Calculated properties

At the r2SCAN+rVV10 level, KPbBi in Pnma shows a calculated lowest direct bandgap of 0.59 eV.
According to HSE06 hybrid DFT, HgCd3Sb3As2P3 in P1 has a calculated lowest direct bandgap of 0.52 eV, a crystallographic density Dx of 6.00 g/cm3 and an energy above the lowest-energy combination of other phases of 70 meV per atom.
According to HSE06 hybrid DFT, monoclinic V2Mo3O14 in C2 has a calculated lowest direct bandgap of 3.84 eV.
At the HSE06 hybrid DFT level, NH4AlGeO4 in I-4 shows a calculated lowest direct bandgap of 6.00 eV.
According to HSE06 hybrid DFT, monoclinic BeGe4O9 in P2_1/m has a calculated lowest direct bandgap of 4.41 eV, a calculated band gap in the presence of spin-orbit coupling of 4.41 eV, a crystallographic density Dx of 5.73 g/cm3 and an energy above the lowest-energy combination of other phases of 26 meV per atom.
According to HSE06 hybrid DFT, tetragonal Cu2Hg2AsI3 in P-4m2 has a calculated lowest direct bandgap of 0.90 eV and a calculated band gap in the presence of spin-orbit coupling of 0.74 eV.
At the HSE06 hybrid DFT level, rhombohedral SnSe (tin(II) selenide) in R3m shows a calculated lowest direct bandgap of 0.32 eV, a crystallographic density Dx of 5.90 g/cm3 and an energy above the lowest-energy combination of other phases of 40 meV per atom. In experiments on SnSe (Pnma), the smallest direct gap is 1.3 eV (bulk). In experiments on SnSe (orthorhombic, Pnma), the density is 6.179 g/cm³ (300 K).
According to HSE06 hybrid DFT, CsScSe2 in R-3m has a calculated lowest direct bandgap of 2.93 eV.
According to r2SCAN+U, tetragonal AlTiTaO6 in P4_2nm has a calculated lowest direct bandgap of 2.62 eV.
At the HSE06 hybrid DFT level, Ba2Pb3O8 in C2/m shows a calculated lowest direct bandgap of 2.71 eV.
According to r2SCAN meta-GGA, marcasite lithium superoxide has a calculated lowest direct bandgap of 0.57 eV.
At the HSE06 hybrid DFT level, (SF3)(BF4) in I23 shows a calculated lowest direct bandgap of 7.89 eV.